Simulation summary

[r2SCAN+rVV10] α-cristobalite SiO2(101) with 4.9 single silanols per nm², reaction O-Ta(NMe2)4* + H2O + H2O → O-Ta(NMe2)3(OH)* + HNMe2 + H2O (co-reactant's ligand exchange; following O-H* + Ta(NMe2)5 → O-Ta(NMe2)4* + HNMe2; the grafted Ta is bonded to one O of the surface), 1.63 nm² cell: ΔE_ZPE for the forward barrier from the adsorbed state = -0.05 eV, ZPE contribution to the barrier height measured from the separated reactants = 0.14 eV, zero-point correction to the co-adsorption energy of both molecules before reaction = 0.20 eV, ZPE(separated products) − ZPE(separated reactants) = 0.06 eV